First-principles data

Calculations on a neutral Pb-site vacancy (site 3 of 3) in ordered PbSe₀.₆Te₀.₄ (Immm) (30 atoms per supercell, pure elements as reference) with r2SCAN yield a defect formation energy of 2.20 eV.
With r2SCAN+SOC, we obtain for S substituting for N (site 1 of 5) in Ta5WCN5 (Pm) (1 in 10) (remark: doubtful: it includes the strain energy of another functional's geometry) a substitution energy of 3.08 eV.